{"formula": "a Σ5(310) grain boundary in Ir with Si in hole 1 and H in hole 2", "xc": "PET-MAD (a learned potential)", "segregation energy per defect [eV]": -0.933, "excess volume [Å]": 0.856}